Calculated properties

| Formula | Symmetry | System | measured | Functional | Semilocal electron affinity χ = E_vac − E_C [eV] | IE (semilocal DFT) [eV] |
|---|---|---|---|---|---|---|
| BiCdS2Cl | #62 | (101)-oriented surface | - | r²SCAN+rVV10 | 4.18 | 6.52 |
| zinc sulfide | #186 | (11-20)-oriented surface | ZnS (phase not stated): electron affinity = 3.9 eV (300 K), ionisation energy = 7.5 eV | r²SCAN+rVV10 | 3.64 | 6.35 |